Simulation summary

Ta2Nb10SnC4P7 (P-6m2) was studied in r²SCAN, where its rigidity modulus equals 122 GPa and its Young's modulus equals 306 GPa.
a Fm-3m HfB12(100)/Pm-3n Nb3Au(100) stack was studied in r²SCAN+rVV10, where its work of separation equals 5.27 J/m^2, its minimum distance across the interface d_min equals 2.28 Å and its contact potential equals 0.911 eV.
The (100) surface plane of hafnium nickel tin antimonide Hf10NiSnSb4 (I422) (NM calculation) was studied in r²SCAN, where its workfunction equals 4.17 eV.
Within r²SCAN+rVV10, a Pm-3m HoRh(110)/P63mc AlN(11-20) stack, fit 2 (remark: this method failed a lab check: work of separation) is found to have a work of separation of 2.00 J/m^2.